First-principles data

B3LYP-D4/C-PCM run on the aqueous cleavage of the Si-Si bond of Si(SiH3)(CH3)(OH)-SiH3 (a cluster model of silicon with carbon) by water, 3 further explicit waters, in pure water, direct path with no adduct (remark: this method missed its lab check) finished: free energy rise between the two structures that determine the ωB97M-V barrier (25 °C) = 120.1 kJ/mol
B3LYP-D4/C-PCM run on Ge-Cl bond breaking in Ge(OH)3-Cl (etchant: H3PO4, solvent: water), explicit solvation by 3 further H2O, 1 mol dm⁻³ etchant, by an associative mechanism (remark: this method missed its lab check) finished: free energy rise between the two structures that determine the ωB97M-V barrier (25 °C) = 20.5 kJ/mol
B3LYP-D4/C-PCM run on aqueous cleavage of the B-N bond of B(OH)2-NHBH2 (a cluster model of boron nitride) by water (helped by H3PO4), explicit solvation by 3 further H2O, 1 mol dm⁻³ etchant, by an associative mechanism (remark: this method missed its lab check) finished: free energy rise between the two structures that determine the ωB97M-V barrier (25 °C) = 78.6 kJ/mol
B3LYP-D4/C-PCM run on F⁻-assisted hydrolysis of the Si–Ge bond in SiH2(GeH3)-GeH3 (SiGe cluster model) in aqueous solution, 1 M etchant, +3 explicit H2O, direct reaction, no adduct formed (remark: this method missed its lab check; ωB97M-V's barriers for Ge and SiGe are far above those from measured etch rates) finished: free energy rise between the two structures that determine the ωB97M-V barrier (25 °C) = 88.6 kJ/mol
B3LYP-D4/C-PCM run on rupture of the Si–N linkage of Si(NHSiH3)F2–NHSiH3 (a molecular model of silicon nitride) by HF and H3O⁺ acting together in water, 1 M pre-complexed etchant, +3 explicit H2O, associative route (remark: this method missed its lab check; ωB97M-V's Si-N barriers are far below those from measured etch rates) finished: free energy rise between the two structures that determine the ωB97M-V barrier (25 °C) = 51.5 kJ/mol
B3LYP-D4/C-PCM run on SiF3–OSiH3 + H2O (aqueous Si–O cleavage assisted by H3PO4, SiO2 cluster model), explicit solvation by 3 further H2O, 1 mol dm⁻³ etchant, by an associative mechanism (remark: this method missed its lab check) finished: free energy rise between the two structures that determine the ωB97M-V barrier (25 °C) = 44.3 kJ/mol
B3LYP-D4/C-PCM run on aqueous Ga-As scission with OH⁻ as the etching species (Ga(OH)2(H2O)-AsH2 cluster for GaAs), 1 further explicit water, etchant at 1 mol/L, hydrolysis (remark: this method missed its lab check; the metal has fewer neighbors than in many solids, so may react far more easily than its film; the metal may hold too few waters; with so few waters the separated reactants lie too high, so the etchant seems too reactive; ωB97M-V's barriers on metals are below measured ones) finished: free energy rise between the two structures that determine the ωB97M-V barrier (25 °C) = 113.3 kJ/mol
B3LYP-D4/C-PCM run on the aqueous cleavage of the Si-H bond of Si(SiH3)(OH)2-H (a cluster model of silicon) by HF2⁻, 3 further explicit waters, etchant at 1 mol/L, associative path (remark: this method missed its lab check) finished: free energy rise between the two structures that determine the ωB97M-V barrier (25 °C) = 50.3 kJ/mol
B3LYP-D4/C-PCM run on Ge-Si bond breaking by F⁻(aq) in SiGe modeled as a Ge(GeH3)(SiH3)(OH)-SiH3 cluster, 1 M etchant, +3 explicit H2O, direct reaction, no adduct formed (remark: this method missed its lab check; rough, as its top isn't a saddle; ωB97M-V's barriers for Ge and SiGe are far above those from measured etch rates) finished: free energy rise between the two structures that determine the ωB97M-V barrier (25 °C) = 156.0 kJ/mol
B3LYP-D4/C-PCM run on Si-Ge bond breaking by F⁻(aq) in SiGe modeled as a SiH3-GeH3 cluster, explicit solvation by 3 further H2O, 1 mol dm⁻³ etchant, by an associative mechanism (remark: this method missed its lab check; ωB97M-V's barriers for Ge and SiGe are far above those from measured etch rates) finished: free energy rise between the two structures that determine the ωB97M-V barrier (25 °C) = 90.5 kJ/mol
B3LYP-D4/C-PCM run on reaction in which H2O2 in water oxidizes the silicon–germanium bond of the SiGe model cluster SiH2(GeH3)-GeH3, stepwise oxidative pathway, 1 M etchant, 3 added explicit waters (remark: this method missed its lab check; ωB97M-V's barriers for Ge and SiGe are far above those from measured etch rates) finished: free energy rise between the two structures that determine the ωB97M-V barrier (25 °C) = 129.5 kJ/mol
B3LYP-D4/C-PCM run on Y-O bond breaking by F⁻(aq) in Y2O3 modeled as an YF2(H2O)-OY(OH)2(H2O) cluster, 3 additional explicit waters, etchant concentration 1 mol/L, via initial coordination of the entering group to the metal (remark: this method missed its lab check; the metal has fewer neighbors than in many solids, so may react far more easily than its film; the metal may hold too few waters; ωB97M-V's barriers on metals are below measured ones; forms with a further bridge, which can be much lower, were left out) finished: free energy rise between the two structures that determine the ωB97M-V barrier (25 °C) = 41.3 kJ/mol